- GdTaO4 (P2/c): hybrid DFT (HSE06) computed largest gap near E$_F$ 5.678 eV, computed ε(lowest unoccupied) − ε(highest occupied) 5.678 eV, maximum local spin moment 6.936 μ_B